First-principles data

r2SCAN meta-GGA gives MnSi on Si(111), with segregated Mo an interface energy E_int of 0.96 J/m2.

r²SCAN+rVV10 gives triclinic S1 Te1 in P1, no. 1 (at 300 K) a phonon frequency at which cumulative κ_lat reaches 50% of the total of 31 cm^-1 and a phonon frequency at which cumulative κ_lat reaches 90% of the total of 66 cm^-1.

r2SCAN meta-GGA gives monoclinic Ge1 Mn1 O1 Te1 in P21/m, no. 11 a T_MFA of 383 K and a Curie–Weiss θ of -539 K.

r²SCAN+rVV10 predicts that tetragonal B1 Ba1 Ru1 in P4/nmm, no. 129 has a Vzz(Ba) of -14.3 ×10²¹ V/m², a magnitude of e²qQ/h at the Ba site of 81.7 MHz, a position of the highest-frequency peak in the barium NQR spectrum of 40.9 MHz and a Vzz(Ru) of 17.2 ×10²¹ V/m².

r²SCAN+rVV10 gives monoclinic As1 Au1 Se1 in P21/c, no. 14 a Vzz(Au) of 28.7 ×10²¹ V/m², an EFG asymmetry parameter η at the Au site of 0.20, a magnitude of e²qQ/h at the Au site of 380 MHz and a position of the highest-frequency peak in the gold NQR spectrum of 191 MHz.

r2SCAN meta-GGA gives BaIrAl4 in Pmma a magnitude of e²qQ/h at the Ir site of 217 MHz and a position of the highest-frequency peak in the iridium NQR spectrum of 119 MHz.

r²SCAN+rVV10 with HSE06 band edges gives a Mn-on-Zn substitution (Mn(Zn)) in orthorhombic Cd2 Se1 Te2 Zn1 in Cmc21, no. 36 (in the growth that favours it most) (remark: further charges may be stable) a midgap formation energy of 0.10 eV.

r²SCAN+SOC predicts that tetragonal Cu1 Ni1 Pd2 in P4/mmm, no. 123 has a palladium orbital moment m_orb for S ∥ c of 0.023 μB and a Pd orbital moment for magnetization along the a axis of 0.024 μB.

r²SCAN with HSE06 band edges gives a Cl-on-O substitution (Cl(O)) in trigonal Mg3 Nb6 O11 in P-3m1, no. 164 (site 2d at 1/3 2/3 0.81, in the growth that favours it most) (remark: further charges may be stable) an E_f(q = +1, EF = E_VBM) of 0.27 eV.

r²SCAN+SOC predicts that monoclinic Cr1 Cu1 S3 Tl1 in P21/m, no. 11 has an orbital magnetic moment of thallium with spins along [403] of 0.004 μB, an orbital magnetic moment of copper with spins along [403] of 0.014 μB, an orbital magnetic moment of chromium with spins along [403] of -0.021 μB, a Tl orbital moment for magnetization along the b axis of 0.004 μB, a Cu orbital moment for magnetization along the b axis of 0.018 μB and a Cr orbital moment for magnetization along the b axis of -0.020 μB.

r²SCAN+SOC predicts that monoclinic Ag2 Pd8 Rh1 in C2/m, no. 12 has a magnetocrystalline anisotropy constant of 0.39 MJ/m³, a magnetocrystalline anisotropy energy of 0.41 meV per magnetic atom, a magnetic anisotropy field HK of 3.5 T, a magnetic hardness parameter κ of 2.53 and a theoretical maximum energy product of 15 kJ/m³.

r²SCAN+SOC predicts that holes in rhombohedral Bi2 S2 Te1 in R3m, no. 160 (remark: The undoped crystal's own electrons and holes change the coefficient by 10 μV/K or more up to 10¹⁸ per cm³ at 300 K, up to 10¹⁹ at 600 K and up to 10²⁰ at 900 K, and the second set's often at heavier doping and lower temperature too. Those values, of which some even have their sign reversed, hang on the gap, and on giving electrons and holes the same relaxation time. r2SCAN usually makes a gap too narrow. HSE06 gives these bands a gap of 0.31 eV) has a thermoelectric power (TEP) at 900 K with doping of 1e+19 per cubic centimetre of 32 μV/K.